{"formula": "gaseous LuBr2", "case": "name: lutetium dibromide", "xc": "ωB97X-D3(BJ)", "Lu-Br distance (center to ligand) [Å]": 2.528, "Br-Lu-Br angle [degrees]": 134}